| formula | space group | theory | net magnetization [μB per atom] |
|---|---|---|---|
| intermetallic La2Zn17 | #166 | DFT-PBE | 0.00 |
| olivine-type cobalt(III) phosphate | - | DFT-r2SCAN | 0.00 |